Calculated properties

Compound; Space group; System; Theory; Remark; Result
reconstructed clean m-HfO2(001) surface, subsequently with O exchanged for 2 Br (0.9 per nm²); -; recoil ejection of Br from the surface, outward normal impulse on the bromine atom, bound to the surface via 3 hafnium neighbors and recessed 0.69 Å from the highest atom, recoil energy 6.328 eV, one trajectory in a 1.06 nm² cell at 0 K; r²SCAN molecular dynamics; -; "backward pull on the Br atom 14.59 fs into the trajectory 1.82 eV/Å; backward pull on the Br atom 27.07 fs into the trajectory 2.21 eV/Å; backward pull on the Br atom 43.81 fs into the trajectory 2.06 eV/Å; backward pull on the Br atom 61.81 fs into the trajectory 1.69 eV/Å; backward pull on the Br atom 82.81 fs into the trajectory 1.30 eV/Å; backward pull on the Br atom 106.81 fs into the trajectory 0.96 eV/Å"
amorphous multicomponent oxide with In, Ga and Zn cations in a mole ratio of 2:1:1; -; "O atom (bonded to 2 In, 1 Ga and 1 Zn; 2.83 Å from the defect) at an O vacancy (charge 0; the missing O was bonded to 1 In, 2 Ga and 1 Zn; nearest metals Ga at 1.6 Å, Ga at 1.6 Å, In at 2.2 Å, Zn at 2.4 Å and In at 3.7 Å)"; DFT-r2SCAN; "such values missed their lab check; a learned potential made the glass"; "¹⁷O NMR quadrupolar coupling parameter C_Q 2.14 MHz; quadrupole asymmetry parameter η 0.71"
clean Ir(111) surface; -; band of the Si-H stretch of SiH bonded to three Ir (one mode per cell) at the reacting site after the step SiH2Cl* → SiH2* + Cl* (earlier: SiH2Cl2 dissociates at its bond to Cl), 1.0 nm² surface cell; DFT-PBEsol; "not checked against measurements; one H had left the Si atom beforehand, which the equation doesn't show; the product may have lower forms"; out-of-plane IR intensity per cell 20 km/mol
transfer of one chlorine atom from CoCl2* to the surface, leaving CoCl*, on Co/Si-terminated CoSi(100) with Si preadsorbed at an areal density of 13.7 nm⁻²; -; supercell area of 1.17 nm²; harmonic transition-state theory on r²SCAN+rVV10//rev-vdW-DF2; "the same calculation in rev-vdW-DF2 missed its lab check on clean surfaces' barriers; it may split as it lands; the saddle has no imaginary mode on a rigid slab; the slab's lower magnetic state isn't used"; "decadic logarithm of the forward rate coefficient in s⁻¹ at 200 °C 10.5; decadic logarithm of the forward rate coefficient in s⁻¹ at 300 °C 10.9; decadic logarithm of the forward rate coefficient in s⁻¹ at 400 °C 11.1"
Y2O3(111) (bixbyite, Ia-3, clean surface); -; "etch step *Y + *OH + HF(g) → *Y-F + H2O(g) (HF turning OH into H2O; once the site has reacted with 1 HF), cell area 1.94 nm²"; r²SCAN+rVV10; so low a frequency is only rough; lower-bound value of the transition structure's imaginary frequency 96 1/cm
one Ir dopant atom occupying a lattice site in the surface plane of FM Co(0001); -; -; rev-vdW-DF2; -; "h_Ir above the clean-surface top atomic plane 0.10 Å; distance of Ir from the ideal lattice position 0.10 Å; minimum Ir–Co interatomic distance 2.51 Å; net charge on iridium (Bader partitioning) -0.60 e; change in the slab's magnetic moment -0.8 Bohr magnetons; largest atomic displacement in the host lattice 0.04 Å"
amorphous In-Ga oxide (In:Ga = 3:1); -; "In atom (bonded to 6 O; 3.60 Å from the defect) at an O vacancy holding one H (charge +1; as H on metal; the missing O was bonded to 3 In and 1 Ga; nearest metals In at 2.1 Å, In at 2.1 Å, Ga at 2.4 Å, In at 2.6 Å and In at 3.6 Å)"; LAK on r²SCAN geometries; "such values missed their lab check, which had only other elements; a learned potential made the glass"; ¹¹⁵In quadrupole coupling C_Q (eQV_zz/h) 213 MHz
pristine GaN(10-10); -; ordered monolayer of the phosphonic acid C8H19O3P (R-PO(OH)2 → RPO3H* + H*, R = octyl, H* on a surface anion), areal density 4.06 nm⁻², 2-molecule supercell; r²SCAN+rVV10 on rev-vdW-DF2 geometries; "this kind of calculation missed its lab check; such changes were mostly too negative; protons moved, so the layer isn't quite the equation's product"; surface-dipole contribution to the work function change on coating (vacuum-level step, no band bending) 0.55 eV
unfunctionalized hexagonal La2O3(0001); -; reaction La* + 3 HCl(g) + CO(g) → La vacancy holding 3 H + LaCl3(CO)(g) at a top La atom (originally bonded to 6 O), 1.20 nm² supercell; RPBE//r²SCAN+rVV10; not checked against measurements; energy change of the overall reaction per etched atom -1.99 eV
hydroxyl-terminated α-Al2O3(0001) at a bridging OH coverage of 15.3 nm⁻²; -; "C atom (in a molecule with no bond to the surface; bonded to 2 H and 2 C; one of 2 alike) of intact adsorbed BuNH2, coverage = 0.73/nm2"; r²SCAN+rVV10; -; "C–H bond length 1.10 Å; minimum bond distance r_min(C–C) 1.52 Å; longest C–C bond length 1.53 Å; vertical position with respect to the top non-H surface atom prior to adsorption 3.2 Å"
amorphous multicomponent oxide with In, Ga and Zn cations in a mole ratio of 5:1:6; -; "O atom (bonded to 2 In and 2 Zn; 3.56 Å from the defect) at interstitial H (charge +1; as a hydroxyl; nearest metals Ga at 2.4 Å, In at 2.6 Å, Zn at 2.9 Å, In at 3.1 Å and In at 3.2 Å)"; LAK on r²SCAN geometries; "such values missed their lab check; a learned potential made the glass"; ¹⁷O NMR quadrupolar coupling parameter C_Q -2.67 MHz
TaN; Fm-3m, cubic; cleavage along the (110) plane, tantalum and nitrogen in the top layer of each fracture surface, split between planes spaced 1.55 Å apart; DFT-r2SCAN; in r2SCAN the structure is unstable, or nearly so, even before it's strained; number of broken bonds per unit area 29.3 per nm²
diamond-cubic Ge; Fd-3m; vacancy of Ge next to interstitial F, at the measured lattice, charge 0, spin 1/2, about Cs symmetry, nucleus: F with 1 Ge at 1.81 Å, part of the defect, 2.8 Å from the atom with the most spin; PBEsol on HSE06 geometries; sensitive to the k-mesh; net unpaired spin inside the atomic Voronoi polyhedron 0.036 electrons
amorphous multicomponent oxide with In, Ga and Zn cations in a mole ratio of 3:2:1; -; "O atom (of a hydroxyl; neighbours Zn at 2.01 Å (which has 4 O), Ga at 2.03 Å (5 O), Zn at 2.12 Å (4 O); H at 0.992 Å; 0.99 Å from the defect) at interstitial H (charge +1; as a hydroxyl; nearest metals Ga at 2.4 Å, Zn at 2.4 Å, Zn at 2.6 Å, In at 2.6 Å and In at 2.7 Å), 1 eV broadening, energies calibrated against the measured ZnO peak"; r²SCAN with a full core hole; "such values missed their lab check; a learned potential made the glass"; "X-ray absorption onset E_onset at the O K edge (0.25 Mb criterion) 533.67 eV; normalized first moment of the O K-edge XAS spectrum over 528–548 eV 539.96 eV; E_peak (O K-edge XAS, peak 1 of 2) 536.4 eV; O K-edge absorption peak energy (2nd of 2 peaks) 539.5 eV"
isolated Ni adatom on Rh(111) under 1.5% biaxial tensile strain; -; -; transition-state theory on PBEsol; "not checked against measurements; only a scale, as the barrier is under 3 kT"; single-path hopping rate in the most favorable direction at 400 °C 1.7e+11 s⁻¹
zinc-blende GaSb; F-43m, cubic; copper interstitial, in the energetically most favorable arrangement on its migration route; DFT-r2SCAN; "a rival form or path lies close; not checked against measurements"; "relaxation volume in charge state +1 with the Fermi level at the valence band maximum 11.9 Å³; relaxation volume in charge state +1 with the Fermi level at the conduction band minimum 34.6 Å³"